Calculations on the elementary step CH₂OH* → HCHO* + H* on the N-terminated (101̄1) surface of ε-phase TaN with harmonic transition-state theory on r2SCAN+rVV10//rev-vdW-DF2 (remark: the same calculation in rev-vdW-DF2 missed its lab check on barriers) yield a log10 of the forward rate constant in s⁻¹ at 200 °C of 9.5, a log10 of the forward rate constant in s⁻¹ at 300 °C of 10.1, a log10 of the forward rate constant in s⁻¹ at 400 °C of 10.4 and a log10 of the backward rate constant in site⁻¹ s⁻¹ at 300 °C and unit coverages of -7.4. Calculations on CHCN/CoSi₂(110) with mixed Co/Si termination with rev-vdW-DF2 yield a r(C–N) within the adsorbate of 1.22 Å. Calculations on the reaction N-H* + SiH2Cl2 → N-SiH2Cl* + HCl (first ligand exchange) on silicon (100)-(2×1) surface passivated with one NH₂ and one H per dimer, NH₂ groups in a line on one side of the dimer row (surface supercell of 1.18 nm²) with r2SCAN+rVV10 (remark: this method missed its lab check on barriers; a barrierless path may exist; a lower path may exist; the saddle covers only part of the step) yield an energy barrier measured from the adsorbed state of 0.23 eV. Calculations on the ZrI₄-then-SiH₂Cl₂ thermal ALD process for ZrSi₂ on Si-terminated ZrSi₂(021) (axes c < a < b) (doses: 10 Pa for 2 s then 100 Pa for 10 s, with 5 s purges) with a mean-field microkinetic model on optB88-vdW//rev-vdW-DF2 (worse than guessing on published processes) (remark: this model missed its lab check; some by-products' volatility is assumed; no growth of ZrSi2; that may be false, as this functional puts deposition too far uphill) yield a net Si GPC at 300 °C of 0.00 atoms/nm², a net Zr GPC at 300 °C of 0.00 atoms/nm², a net Si GPC at 400 °C of 0.030 atoms/nm² and a net Zr GPC at 400 °C of 0.015 atoms/nm². With HSE06, we obtain for interstitial oxygen near the interfaces of a HfO₂/SiO₂ bilayer dielectric on Si(110) (1.6 Å into the amorphous HfO2 from interface 3, the second interface of SiO2 with HfO2, bonded to 2 Hf + 1 O at charge 0, bonded to 3 Hf at charge -2) (remark: one site in one model; one charge is only metastable; the defect moves or rebonds away from this site; this method missed its lab check; includes rebonding) a ΔQ = (Σ mi ΔR_i²)^½ between charge states 0 and -2 of 14.2 amu^½ Å. With ωB97X-D3(BJ), we obtain for the gas-phase reaction ReF₆ + H₂O₂ → Re(OOH)F₅ + HF a first reactant's reacting Re–F bond length of 1.82 Å, a Mayer's bond order for the reacting rhenium-fluorine bond in the first-listed reactant of 1.07, an atomic charge of Re in the first reactant from Hirshfeld population analysis of 0.92 e, a length of the reacting H–O bond in the second reactant of 0.97 Å and a Mayer bond order of the reacting H-O bond in the second reactant of 0.98. With RPBE on rescaled r2SCAN geometries, we obtain for a freestanding nanowire (growth direction [110], diameter 1.21 nm) of OsAl (Pm3̄m) (36 atoms per unit cell, composition Al₁₈Os₁₈, T = 300 K, transport along the wire axis) (remark: not checked against measurements; functionals differ widely on its moments) a ballistic quantum conductance at ΔEF = -0.2 eV of 6.41 G₀, a ballistic quantum conductance at ΔEF = -0.1 eV of 6.77 G₀, a ballistic quantum conductance at ΔEF = +0.1 eV of 4.64 G₀ and a ballistic quantum conductance at ΔEF = +0.2 eV of 4.58 G₀. With a mean-field microkinetic model on rev-vdW-DF2 (worse than guessing on published processes), we obtain for Al₃Sc thermal ALD with alternating ScI₃ and Al(C₂H₅)₃ pulses, ScI₃ first, on Al₃Sc(111) with mixed Al–Sc termination (doses: 10 Pa for 2 s then 100 Pa for 10 s, with 5 s purges) (remark: this model missed its lab check; no growth of Al3Sc, with solid C favoured; that may be false, as this functional puts deposition too far uphill; not yet steady; growth may be false, as a reactant would probably just condense) a net Al GPC at 300 °C of 0.13 atoms/nm² and a net Sc GPC at 300 °C of 0.00 atoms/nm². Calculations on the (C_N + O_N) complex in c-BN (charge +1, C1 but nearly Cs symmetry, atom: the defect's O, with 4 B as neighbours) with r²SCAN yield an Einstein frequency along the stiffest axis (all other atoms fixed) of 641 cm^-1, an Einstein-oscillator wavenumber ν̃_E for one atom vibrating along its second-stiffest axis in an otherwise rigid lattice of 623 cm^-1 and an Einstein wavenumber along the softest principal axis (all other atoms fixed) of 603 cm^-1. Calculations on an O atom (bonded to 2 In and 1 Zn; 1.97 Å from the defect) at an O vacancy (charge +2; the missing O was bonded to 3 In and 1 Ga; nearest metals In at 2.0 Å, In at 2.2 Å, Ga at 2.4 Å, In at 2.8 Å and Zn at 3.6 Å) in amorphous InGaZnO4 of low density (4.75 g/cm³) with HSE06 on r2SCAN geometries (remark: such values missed their lab check; a learned potential made the glass; includes a lasting rearrangement of the glass) yield an oxygen-17 quadrupolar coupling C_Q of 4.91 MHz. Calculations on diffusion of the pair of substitutional Cu and a vacancy on Al sites along the Σ5 (310)[001] symmetric tilt grain boundary in CsCl-type IrAl with RPBE (remark: not checked against measurements) yield a migration barrier along [001] of 1.19 eV, a migration barrier along [13̄0] of 4.07 eV, a lowest-direction migration energy relative to bulk of -1.11 eV and a migration barrier in the easiest direction minus the bulk's, plus the segregation energy of -0.62 eV. With binary-encounter-Bethe (BEB) theory on G0W0 levels//ωB97X-D3(BJ), we obtain for gaseous RhOF2 (name: difluorooxorhodium) (remark: not checked against measurements) an electron-impact total ionization cross section (TICS) at 100 eV of 8.70 Å², an electron-impact total ionization cross section (TICS) at 200 eV of 7.83 Å², an electron-impact total ionization cross section (TICS) at 500 eV of 5.11 Å² and an electron-impact total ionization cross section (TICS) at 1000 eV of 3.24 Å².